DFT results

compound & symmetry & system & method & remark & result & expt. \\
\hline
LuScMn$_3$FeC$_4$ & C2, monoclinic & - & GGA-PBEsol & - & DOS within ~0.4 eV of E$_F$ 0.610 states/eV per atom; mixing energy relative to LuScMn$_4$C$_4$ and LuScFe$_4$C$_4$ in the F222 structure -5.262 meV/atom & - \\
CuInSeS & Cc, monoclinic & - & PBE0-1/3 & - & V/N 23.0 Å3/atom & - \\
HfCoNiIn (110) & F-43m, cubic & 8.7 Å film & HSEsol & - & calculated bandgap energy 0.00 eV & - \\
Ta$_2$RuAl$_3$ & P6$_3$/mmc, hexagonal & - & r²SCAN & - & cell parameter a 5.117 Å; unit cell dimension c 8.074 Å & - \\
CuAgP2Se2 & Pmc21 & - & HSE & doubtful: it includes the strain energy of another functional's geometry & ΔH$_f$ -0.14 eV/atom & - \\
Au2SbTe & R-3m & (11-20) surface, 8.1 Å film & r²SCAN & - & mean nearest-neighbour (NN) spacing 2.763 Å; slab thickness between the outermost nuclei 6.122 Å; separation of the closest pair of atoms 2.702 Å & - \\
TiNbCAs & P-3m1, trigonal & neutral point defect C$_\text{As}$, 32-atom cell & GGA-PBEsol & - & DOS within ~0.4 eV of E$_F$ 0.332 states/eV per atom & - \\
WRh8 & - & (110) film, about 11 Å thick ({100} on the underlying cubic axes), with Pt for the outermost Rh & LDA & - & DOS within ~0.2 eV of E$_F$ 0.934 states/eV per atom & - \\
In$_3$AlAs$_4$ & Pm, monoclinic & - & GGA-PBEsol & - & cell parameter a 8.465 Å; lattice parameter b 4.232 Å; unit cell dimension c 11.94 Å & - \\
cubic LiI (110) & - & 6.3 Å film & GGA-PBEsol & - & CBM depth below vacuum 2.24 eV & LiI (Fm-3m): electron affinity = 1.4 eV \\
Rh3Al4 & R-3m & neutral H interstitial, 28-atom cell, Rh-rich & PET-MAD-S 1.6 (machine-learned potential) & - & ΔE$_f$ 0.19 eV & - \\
HfRuPtSi$_2$ & I-4m2, tetragonal & point defect Co$_\text{Pt}$, 1 in 5 & vdW-DF3-opt1 & - & DOS within ~0.4 eV of E$_F$ 0.385 states/eV per atom & - \\
BaSnF6 & R-3m & - & HSE & - & calculated bandgap energy 7.51 eV & - \\
KVS$_2$O$_8$ & C2/m, monoclinic & neutral point defect v$_\text{O}$ (site 3 of 3), 36-atom cell & r²SCAN & - & M$_{tot}$ per cell 6 μB; highest spin moment of any atom 1.645 μB & - \\
Ta2Nb2TiC5 & R3m & V substituting for Nb (site 2 of 2), 1 in 8 & SG4 & - & DOS within ~0.4 eV of E$_F$ 0.344 states/eV per atom & - \\
Ba2Mg2Ga & P-1 & Cd substituting for Ga, 1 in 6 & HISS & - & DOS within ~0.4 eV of E$_F$ 0.563 states/eV per atom & - \\